1. Co [Fm$\bar{3}$m], Cu impurity on the (111) surface, unreconstructed stepped (332) slab, type-B close-packed step edge with a triangular microfacet, terraces 11.3 Å across, 7.3 Å of step per Cu atom: r2SCAN+rVV10 on rescaled PBEsol geometries (remark: this method missed its lab check) binding energy to the step (from its best terrace site to its best step site, positive if it gathers at steps) 0.34 eV, change in the step energy per length (on moving the Cu from the terrace to the step) -45 meV/Å, log10 of the ratio of its best step site's occupancy to its best terrace site's (dilute Boltzmann estimate at 25 °C) 5.7, log10 of the ratio of its best step site's occupancy to its best terrace site's (dilute Boltzmann estimate at 200 °C) 3.6, log10 of the ratio of its best step site's occupancy to its best terrace site's (dilute Boltzmann estimate at 400 °C) 2.5